First-principles data

Task: estimate the DFT-HSE06 result for BaSr2As2O8 (R-3m).
Answer: calculated band gap 6.10 eV